Simulation summary

At the HSE06@PBE level, a 2D sheet of Mo2SeS3 (biaxial in-plane strain ε = -0.8%) shows an E_vac − E_CBM of 3.63 eV.
At the PBEsol level, a 2D sheet of Bi3SbSe6 shows an E_vac − E_CBM of 5.04 eV.
According to PBE+rVV10L, a 2D sheet of Sn3GeSSe2Te (keeping the Pb3GeSSe2Te lattice) (remark: doubtful) has an E_vac − E_CBM of 3.65 eV.
At the PBE level, a 2D sheet of MgSn5O6 (remark: doubtful) shows an E_vac − E_CBM of 1.88 eV.
At the r2SCAN level, a 2D sheet of PbSnCl4 shows an E_vac − E_CBM of 4.23 eV.
According to PBE, a 2D sheet of BiSbSTe2 (remark: doubtful) has an E_vac − E_CBM of 4.29 eV.
According to LDA, a 2D sheet of GeSb2SeTe3 (-1% uniaxial strain along the shortest lattice vector) (remark: doubtful) has an E_vac − E_CBM of 4.91 eV.
At the HSE06 level, a 2D sheet of Pb2Sn2I7Br (biaxial in-plane strain ε = +4%) shows an E_vac − E_CBM of 4.15 eV.
At the r2SCAN level, a 2D sheet of molybdenum(IV) sulfide (keeping the MoSe2 lattice) shows an E_vac − E_CBM of 5.06 eV.
At the SCAN level, a 2D sheet of Sn3S5Se (remark: doubtful) shows an E_vac − E_CBM of 5.23 eV.
At the HSE06@PBE level, a 2D sheet of AlNbAs2Br2 (remark: doubtful) shows an E_vac − E_CBM of 4.44 eV.
According to HSE06@PBE, a 2D sheet of Sn2SSe3 (remark: doubtful) has an E_vac − E_CBM of 4.99 eV.
At the optB88-vdW level, a sheet of GeSb2S4 (-1% biaxial strain in its plane) (remark: doubtful) shows an E_vac − E_CBM of 4.83 eV.
According to PBE, a sheet of BiInSe3 has an E_vac − E_CBM of 5.81 eV.
According to PBEsol, a 2D sheet of Sb2SeTe2 (+0.75% uniaxial strain along the shortest lattice vector) (remark: doubtful) has an E_vac − E_CBM of 4.19 eV.
According to PBEsol, a 2D sheet of SnBiSbTe4 has an E_vac − E_CBM of 4.31 eV.
According to LDA, a 2D sheet of BiSbTe3 has an E_vac − E_CBM of 4.51 eV.
At the LDA level, a 2D sheet of boron antimonide shows an E_vac − E_CBM of 4.39 eV.
At the PBEsol level, a sheet of GeSe shows an E_vac − E_CBM of 3.44 eV.
According to WC, a 2D sheet of GeSnSe4 has an E_vac − E_CBM of 5.64 eV.
At the LDA level, a 2D sheet of SnGeSb4S8 shows an E_vac − E_CBM of 5.12 eV.
According to MS2, a 2D sheet of In3GaS4 (remark: doubtful) has an E_vac − E_CBM of 4.37 eV.
According to RPBE, a 2D sheet of GeBiSbTe4 (biaxial in-plane strain ε = +1.2%) (remark: doubtful) has an E_vac − E_CBM of 5.08 eV.
According to PBEsol, a 2D sheet of In2GaSe2S (+1.5% uniaxial strain along the shortest lattice vector) has an E_vac − E_CBM of 4.52 eV.
At the RPBE level, a sheet of Zr3SSe5 shows an E_vac − E_CBM of 5.01 eV.
At the LDA level, a 2D sheet of Ge2SeTe (uniaxially strained in-plane by +2%, normal to a shortest lattice vector, remaining dimensions unchanged) shows an E_vac − E_CBM of 3.82 eV.
According to r2SCAN+rVV10, a 2D sheet of In5GaSe6 (remark: doubtful) has an E_vac − E_CBM of 4.15 eV.
At the HSE06@PBE level, a sheet of W2MoTe2SSe3 (+0.75% biaxial strain in its plane) (remark: doubtful) shows an E_vac − E_CBM of 3.31 eV.
According to LDA, a 2D sheet of arsenic(III) selenide (+1.6% uniaxial strain along the shortest lattice vector) has an E_vac − E_CBM of 4.03 eV.
According to PBE0@PBE, a 2D sheet of W2S3Se (+1.5% uniaxial strain along the shortest lattice vector) (remark: doubtful) has an E_vac − E_CBM of 2.92 eV.
According to PBEsol, a sheet of CdBrI (-0.8% biaxial strain in its plane) (remark: doubtful) has an E_vac − E_CBM of 3.82 eV.
At the PBE level, a 2D sheet of cupric chloride (in-plane uniaxial ε = -1.5%, ⊥ shortest lattice translation) (remark: doubtful) shows an E_vac − E_CBM of 6.37 eV.